Compound & Space group & System & Method & Result \\
\hline
TiSnS$_4$ & I$\bar{4}$ & - & PBEsol & hole mass (harmonic mean over directions) 0.773 m_e; shear modulus (Hill average) 9.98 GPa; Young's modulus (Hill average) 24.57 GPa; elastic constant C11 22.91 GPa; elastic constant C12 4.09 GPa \\
KO$_3$Br & R3m & +3.6% biaxial strain in the (0001) plane, other dimensions held & PBEsol & hole mass (harmonic mean over directions) 2.724 m_e; energy relative to the unstrained cell 6.147 meV/atom; mean in-plane stress, positive in tension 1.735 GPa \\
In$_2$AlP$_2$As & I$\bar{4}$m2 & - & PBE+D3 & hole mass (harmonic mean over directions) 0.152 m_e \\
ZrSiC$_2$ & P3m1 & - & PBEsol & hole mass (harmonic mean over directions) 0.350 m_e; shear modulus (Hill average) 51.97 GPa; Young's modulus (Hill average) 141.1 GPa; elastic constant C11 270.4 GPa; elastic constant C12 95.68 GPa \\